## 4H-SiC, substitutional rhodium on the silicon site, 4H polytype, charge -2, spin 3/2, on the hexagonal site of Si, about C3v symmetry, nucleus: C with 3 Si at 1.82 Å and 1 Rh at 2.09 Å, 2.09 Å from the atom with the most spin
r2SCAN on HSE06 geometries results
integrated spin magnetization in the atom's Voronoi volume: 0.172 electrons

## amorphous In-Ga-Zn-O (In:Ga:Zn = 3:2:1), O atom (bonded to 1 In and 2 Ga; 2.91 Å from the defect) at interstitial H (charge -1; as a hydroxyl; nearest metals In at 2.6 Å, Zn at 2.6 Å, In at 2.7 Å, Ga at 2.8 Å and Ga at 3.0 Å)
DFT-r2SCAN results
remark: not checked against measurements; a learned potential made the glass; it may ionize in a larger cell; metals trap two of the electrons, and in HSE06 such forms are almost never as stable as charge +1; without the cell's charged background, about 0.2 eV higher per unit of positive charge; with the core hole its sign may differ
initial-state ΔBE(O 1s) vs. the O mean in the defect-free film: 0.22 eV
change in the atom's initial-state O 1s binding energy on introducing the defect: 0.06 eV

## a-Ga-Zn-O (cation ratio Ga:Zn = 2:1), Ga atom (bonded to 4 O; 2.36 Å from the defect) at interstitial H (charge -1; as a hydroxyl; nearest metals Ga at 2.4 Å, Ga at 2.6 Å, Ga at 2.9 Å, Zn at 3.0 Å and Ga at 3.1 Å)
DFT-r2SCAN results
remark: such values missed their lab check; a learned potential made the glass; metals trap two of the electrons
⁷¹Ga NMR quadrupolar coupling parameter C_Q: 10.7 MHz
quadrupolar asymmetry: 0.62

## the aqueous oxidation of the Si-H bond of SiH(SiH3)2-H (a cluster model of silicon) by H2O2 with HF, 3 further explicit waters, etchant at 1 mol/L, its parts already together, one-step oxidation
LC-ωPBE-D3(BJ)/SMD//B3LYP-D4 results
remark: this method missed its lab check; the change with temperature is unreliable
log10 of the reaction rate per bond in 1/s from the Eyring equation at 80 °C with the preassociated etchant complex at 1 M: -12.9